Calculated properties

According to HSE06, a neutral Ca-on-W antisite in Sr2CaWN4 (space group Pmn21) (32-atom cell) has a mean outward shift of the defect site's first shell of neighbours of 0.376 Å and a largest shift of a host atom of 0.506 Å.
At the r2SCAN+D3(BJ)-ATM level, Zr2TiGaC (space group Cmcm) shows a density of states within about 0.4 eV of the Fermi level of 0.696 states/eV per atom and an energy of mixing from Ti3GaC and Zr3GaC in the Cmcm structure of 48.51 meV/atom.
According to r2SCAN+D3(BJ), a (100) slab of ScPd5Ag2 (space group I4/mmm) (6.0 Å film) has a surface energy of 2.0 J/m2.
At the OFR2 level, a neutral antimony vacancy (V_Sb) in Nb8RhCo2Sb4 (space group I-42m) (30-atom cell) shows a density of states within about 0.4 eV of the Fermi level of 0.854 states/eV per atom.